Computed values

1. amorphous Al2O3 with 7.2 OH per nm², reaction [C2H5S]* + Mo(CO)6 → [C2H5S]Mo(CO)5* + CO at a full inhibitor layer of ethanethiol (bound by EtSH + OH* → C2H5S* + H2O; 4.5 per nm²), less one molecule per cell,, 1.11 nm² cell: r2SCAN+rVV10 (remark: one patch of a glass that a learned potential made; the slab has a lower form) reacting Mo-S distance at the transition state 3.16 angstrom, reacting Mo-C distance at the transition state 2.87 angstrom